{"compound": "Ca3Al2Se6", "space_group": "R3", "method": "r²SCAN+rVV10", "ΔHf [eV atom⁻¹]": -1.6}
{"compound": "AgInGeTeS3", "space_group": "P1", "method": "r²SCAN", "ΔHf [eV atom⁻¹]": -0.4}
{"compound": "ScTiCu4GeAl", "space_group": "P4/mmm", "method": "GGA-PBEsol", "ΔHf [eV atom⁻¹]": -0.3}
{"compound": "Y2RuZn2", "space_group": "I4/mmm", "method": "optB88-vdW", "remark": "doubtful: it includes the strain energy of another functional's geometry", "ΔHf [eV atom⁻¹]": -0.4}